Compound  Space group  Case  Theory  Remark  Result
Fe3NiB2  Fmm2  +1.2% shear strain between [100] and [010]  PBEsol  -  average DOS within approximately ±0.2 eV of the Fermi level 0.748 states/eV per atom; spin polarization near E_F -17.62 %; max. atomic spin moment m_s 1.973 Bohr magnetons; energy difference ΔE with respect to the unstrained lattice 0.543 meV atom⁻¹; shear stress τ 1.674 GPa
ordered MnSe0.25Te0.75  P4mm  -  rev-vdW-DF2  not the ground state  average DOS within approximately ±0.2 eV of the Fermi level 0.738 states/eV per atom; spin polarization near E_F 50.00 %; max. atomic spin moment m_s 1.623 Bohr magnetons
Fe2CoNi  I4/mmm  -  PBE  -  average DOS within approximately ±0.2 eV of the Fermi level 1.018 states/eV per atom; Fermi-surface average of v_F 2.882 10⁵ m/s; spin polarization near E_F -63.20 %; max. atomic spin moment m_s 2.626 Bohr magnetons
HfNb3N4  Imm2  +3% biaxial strain in the (100) plane  r²SCAN  -  average DOS within approximately ±0.2 eV of the Fermi level 0.347 states/eV per atom; energy difference ΔE with respect to the unstrained lattice 36.93 meV atom⁻¹; mean in-plane stress σ_∥ (positive = tensile) 17.68 GPa
TaW3  Fm-3m  -  PBE  -  average DOS within approximately ±0.2 eV of the Fermi level 0.388 states/eV per atom; Fermi-surface average of v_F 7.763 10⁵ m/s
Mg3Cu3Bi4  P-43m  -  LDA  -  average DOS within approximately ±0.2 eV of the Fermi level 0.412 states/eV per atom
C15 ZrZn2  Fd-3m  -  PBEsol  -  average DOS within approximately ±0.2 eV of the Fermi level 1.266 states/eV per atom; shear modulus (VRH average) 59.80 GPa; Young's modulus (Voigt–Reuss–Hill average) 153.6 GPa; second-order elastic constant C11 198.0 GPa; second-order elastic constant C12 79.04 GPa; second-order elastic constant C44 60.00 GPa
Mg2TlZn  F-43m  in the Mg2TlAl lattice  PBEsol+D3(BJ)-ATM  -  average DOS within approximately ±0.2 eV of the Fermi level 0.437 states/eV per atom; Fermi-surface average of v_F 12.27 10⁵ m/s
NiSi2  Fm-3m  +1% biaxial strain parallel to (110)  PBEsol  -  average DOS within approximately ±0.2 eV of the Fermi level 0.301 states/eV per atom; Fermi-surface average of v_F 6.597 10⁵ m/s; energy difference ΔE with respect to the unstrained lattice 1.889 meV atom⁻¹; mean in-plane stress σ_∥ (positive = tensile) 2.365 GPa
InAuS  Cmme  -  PBE+D3(BJ)  doubtful: it relaxed to a cell whose proportions differ from the given one's by over 8%  average DOS within approximately ±0.2 eV of the Fermi level 0.218 states/eV per atom
ordered Ga2S1.5Te1.5  C2/m  in the Sb4S3Te3 lattice  rVV10  -  average DOS within approximately ±0.2 eV of the Fermi level 0.459 states/eV per atom
LiAg2Cd  Fm-3m  -  RPBE  -  average DOS within approximately ±0.2 eV of the Fermi level 0.332 states/eV per atom; Fermi-surface average of v_F 11.06 10⁵ m/s
K2RhF6  P-3m1  -  AM05  -  average DOS within approximately ±0.2 eV of the Fermi level 0.792 states/eV per atom; spin polarization near E_F -95.92 %; max. atomic spin moment m_s 0.656 Bohr magnetons
YReOs2Si2  Cmmm  under an applied pressure of 3 GPa  PBE  -  average DOS within approximately ±0.2 eV of the Fermi level 0.704 states/eV per atom
CaCu5-type LaNi5  -  -  revTPSS  -  average DOS within approximately ±0.2 eV of the Fermi level 0.854 states/eV per atom; spin polarization near E_F -39.22 %; max. atomic spin moment m_s 0.368 Bohr magnetons
SrYPd4C4  F222  -  revPBE  -  average DOS within approximately ±0.2 eV of the Fermi level 0.495 states/eV per atom